Computed values

[PET-OMAD-S+D3(BJ) (machine-learned potential)] delafossite ScCuO₂ in R3̄m, (112̄0)-oriented surface, 4.8-Å-thick slab: specific surface energy = 1.58 J/m2
[MACE-MPA-0 (machine-learned potential)] TaFePt₂ in I4/mmm: ΔEf = -0.56 eV/atom
[r²SCAN+D3(BJ)-ATM] calcium orthostannate in Pbam, Mo substitutional on Ca, 1 out of 8 (remark: doubtful: the moment doesn't fit the electron count, so bands are partly filled on this k-mesh): total spin magnetic moment of the cell = 2.694 μ_B, highest spin moment of any atom = 1.817 μ_B
[DFT-PBEsol] MgCd3HgSeTe4 in P1: speed of sound (longitudinal, polycrystalline) = 3.224 km/s, aggregate shear-wave velocity VS = 1.539 km/s, θD^el = 161.1 K
[DFT-PBEsol] Hf6CuAs2 in P-62m, (10-10) surface, 6.3 Å film: electronic DOS in a window of about ±0.2 eV centered on the Fermi energy = 1.270 states/eV per atom
[rVV10] Mo₂ReS₅Te in Cm, Bi substitutional on Te, 1 out of 4: electronic DOS in a window of about ±0.4 eV centered on the Fermi energy = 0.288 states/eV per atom
[SOGGA] Cd₄STe₃ in Pmn2₁ (remark: doubtful): relative permittivity εr (electronic contribution, averaged over directions) = 9.164, zero-frequency electronic refractive index (directional average) = 3.027
[optB88-vdW] ZrRh₆Ge₄ in P6̄m2 (remark: doubtful: it includes the strain energy of another functional's geometry): ΔEf = -0.49 eV/atom